{"compound": "α-cristobalite SiO2(101) with 4.9 single silanols per nm²", "system": "reaction Y-O-H* + Zr(NMe2)4 → Y-O-Zr(NMe2)3* + HNMe2 (next cycle's ligand exchange; following O-H* + YCp3 → O-Y(C5H5)2* + CpH and then O-Y(C5H5)2* + H2O → O-Y(C5H5)(OH)* + CpH and then O-Y(C5H5)(OH)* + H2O → O-Y(OH)2* + CpH; the grafted Y is bonded to three O and one OH of the surface), 1.63 nm² cell", "method": "transition-state theory on r²SCAN+rVV10", "remark": "this method missed its lab check on barriers; a barrierless path may exist; a lower path may exist; a surface group had already gained or lost an atom, unlike in the equation; the starting fragment isn't quite the equation's", "log10 k for the surface reaction of the adsorbed reactant (k in s⁻¹, 100 °C)": 7.7, "log10 k for the surface reaction of the adsorbed reactant (k in s⁻¹, 200 °C)": 8.8, "log10 k for the surface reaction of the adsorbed reactant (k in s⁻¹, 300 °C)": 9.6, "log10 k for the surface reaction of the adsorbed reactant (k in s⁻¹, 400 °C)": 10.1}
{"compound": "a-Si₃N₄ surface model with 4.3 NH₂ sites and 4.3 NH sites per nm²", "system": "etch step (*N)3Si(NH2) + HF(g) + H2O(g) → (*N)2SiF(NH2) + *NH + H2O(g) (HF breaking the Si-N back bond, with H2O as the proton's relay), initial d(Si-N) = 1.72, 1.75, 1.77, 1.77 Å at the reacting Si, 1.77 Å bond broken, cell area 1.16 nm²", "method": "transition-state theory on r²SCAN+rVV10", "remark": "this method missed its lab check on barriers; a higher saddle may lie on the way; a lower path may exist; a proton is already shared or passed in the adsorbed state; its edge-sharing tetrahedra may be unusually reactive; one patch of a glass that a learned potential made; one site of one small amorphous model; the surface is metastable, as it has a lower form", "log₁₀ of the surface reaction rate constant k (s⁻¹) from the adsorbed state at 25 °C": -20.1, "log₁₀ of the surface reaction rate constant k (s⁻¹) from the adsorbed state at 250 °C": -5.8, "log₁₀ of the surface reaction rate constant k (s⁻¹) from the adsorbed state at 600 °C": 1.8}